Calculated properties

With r2SCAN, we obtain for SrPbCu4O4 (I-4m2) (remark: doubtful: the cell and its end members may not have kept one structure) a mixing energy relative to SrCu2O2 and PbCu2O2 in the I41/amd structure of -9.830 meV/atom.